First-principles data

| Compound | Space group | Case | Functional | Calculated widest gap in the density of states around E_F [eV] | Calculated E_gap (HOMO-LUMO) [eV] |
|---|---|---|---|---|---|
| Hg3ZnS4 | P-43m | - | HISS | 1.431 | 1.431 |
| MgCdSTe | Pmm2 | neutral S-on-Te antisite, 32-atom cell | DSH | 2.405 | 2.405 |